According to MACE-MPA-0 (machine-learned potential), BaSrSnTiO6 (Pmmm, orthorhombic) has a formation energy of -2.78 eV/atom.
According to MACE-MPA-0+D3(BJ) (machine-learned potential), ordered Ba0.5Sr0.5As2O6 (P2/m, monoclinic) has a formation energy of -2.00 eV/atom.
At the DFT (PBEsol) level, Li2NiCuO4 (I-4m2, tetragonal) shows a formation energy of -1.27 eV/atom.
At the MACE-MPA-0 (machine-learned potential) level, Y3AlN4 (R-3m, rhombohedral) shows a formation energy of -1.47 eV/atom.
According to MACE-MPA-0 (machine-learned potential), SnGeO4 (F-43m) has a formation energy of -1.51 eV/atom.
At the SevenNet-l3i5 (machine-learned potential) level, AuNi2Sn (P-6m2) shows a formation energy of 0.00 eV/atom.
At the MACE-MPA-0 (machine-learned potential) level, AuO2 (P42/mnm) shows a formation energy of -0.03 eV/atom.
According to revTPSS, Pt4TiSi3 (Pm, monoclinic) (remark: doubtful: it includes the strain energy of another functional's geometry) has a formation energy of -0.67 eV/atom.
According to TPSS, GeSi7C8 (Pm) (remark: doubtful: it includes the strain energy of another functional's geometry) has a formation energy of -0.28 eV/atom.
According to DFT (PBE), NbCrN2 (P-6m2) has a formation energy of -0.69 eV/atom.
According to DFT (r2SCAN), Cs2SnBrClI4 (I4mm) has a formation energy of -1.37 eV/atom.
According to vdW-DF-cx, Fe2Pt2Ni (I4mm, tetragonal) (remark: doubtful: it includes the strain energy of another functional's geometry) has a formation energy of -0.06 eV/atom.
At the AM05 level, HfTi2VN4 (P2/m) (remark: doubtful) shows a formation energy of -1.87 eV/atom.
According to PET-OMAD-S (machine-learned potential), ordered AlP0.5As0.5 (P3m1, trigonal) has a formation energy of -0.49 eV/atom.
At the DFT (PBEsol) level, zinc-blende ScN (F-43m) shows a formation energy of -1.72 eV/atom. Experiment gives ScN (Fm-3m) a formation enthalpy of -285 kJ/mol, or -1.48 eV/atom (298 K).
At the rev-vdW-DF2 level, WTaTe4 (P-6m2) shows a formation energy of -0.17 eV/atom.
At the DFT-LDA level, VO2 (I4/mmm, tetragonal) (remark: doubtful: it includes the strain energy of another functional's geometry) shows a formation energy of -2.55 eV/atom. In the lab, V2O4 (P21/c) shows a formation enthalpy of -344 kcal/mol, or -2.49 eV/atom (298 K).
At the PET-OMat-S (machine-learned potential) level, Li5ZrP3 (C2/c) shows a formation energy of -0.82 eV/atom.
At the DFT (PBEsol) level, ordered Sb0.5P1.5Al (P3m1, trigonal) shows a formation energy of -0.16 eV/atom.
According to PET-MAD-S 1.6 (machine-learned potential), TaZr2Si3C6 (P3m1, trigonal) has a formation energy of -0.16 eV/atom.
According to DFT (PBEsol), PtNiGeSi (Pm, monoclinic) has a formation energy of -0.55 eV/atom.
According to DFT-LDA, ordered InP0.5Sb0.5 (P-4m2, tetragonal) has a formation energy of -0.11 eV/atom.
According to r2SCAN+rVV10, Mg2Sn3S4Se (Imm2) (remark: doubtful: it includes the strain energy of another functional's geometry) has a formation energy of -0.89 eV/atom.
According to PBE+U, Na2Mn2Ge2O7 (P-31m) has a formation energy of -2.07 eV/atom.
According to DFT-LDA, Hf2PtNiSi4 (Pm, monoclinic) has a formation energy of -0.60 eV/atom.
At the TPSS level, YAl3O6 (R3) (remark: doubtful: it includes the strain energy of another functional's geometry) shows a formation energy of -3.19 eV/atom.
According to PBE+D3(BJ), AlB7N8 (Cm, monoclinic) has a formation energy of -1.12 eV/atom.
At the PBE+U level, Li6Cr2MnF18 (P-3m1, trigonal) shows a formation energy of -2.91 eV/atom.
According to PBE+U, NaVNbO4 (C2) has a formation energy of -2.49 eV/atom.
According to revTPSS, PbSnCTe (R3m) (remark: doubtful: it includes the strain energy of another functional's geometry) has a formation energy of 0.73 eV/atom.
According to DFT (PBE), LaPt2Si (R-3m, rhombohedral) has a formation energy of -0.97 eV/atom.
At the DFT (PBEsol) level, ordered Ga0.4Al0.6Sb0.2As0.8 (I-4m2, tetragonal) shows a formation energy of -0.30 eV/atom.